Simulation summary

We ran r2SCAN on stannite-type copper magnesium tin selenide (absolute temperature 300 K) and found that its a-axis lattice thermal conductivity of a single 100 nm grain is 2.2 W/(m·K), its lattice thermal conductivity κL of an individual 100 nm crystallite along the b axis is 2.2 W/(m·K) and its grain-interior phonon thermal conductivity parallel to c at 100 nm grain size is 1.6 W/(m·K).

We ran r2SCAN with spin–orbit coupling on electrons as charge carriers in Ba3YScS6 (No. 167) and found that its thermopower at 900 K for a doping level of 1e+18 cm⁻³ is -722 μV/K, its thermopower at 900 K for a doping level of 1e+19 cm⁻³ is -524 μV/K, its thermopower at 900 K for a doping level of 1e+20 cm⁻³ is -324 μV/K and its thermopower at 900 K for a doping level of 1e+21 cm⁻³ is -112 μV/K.

When electrons in Mg2HfTiN4 (P2/m) is calculated with HSE06 with spin–orbit coupling, the peak τ-scaled power factor σS²/τ at room temperature is 9.7 ×10¹⁰ W/(m K² s), the peak τ-scaled power factor σS²/τ at 600 K is 30 ×10¹⁰ W/(m K² s) and the peak τ-scaled power factor σS²/τ at 900 K is 55 ×10¹⁰ W/(m K² s).

We ran r2SCAN on Ca3Ga2Ge3O12 (Ia-3d) and found that its highest lattice vibrational frequency is 828 cm^-1, its phonon band center is 385 cm^-1, its Debye temperature from the mean lattice vibrational frequency is 739 K, its largest gap in the phonon spectrum is 119 cm^-1, its ZPE is 71.6 meV per atom and its isochoric specific heat capacity (298 K) is 0.553 J/g·K. In experiments on Ca3Ga2Ge3O12 (Ia-3d), the Debye temperature is 565 K (garnet, single crystal, from elastic constants, from measured elastic constants, Brillouin scattering).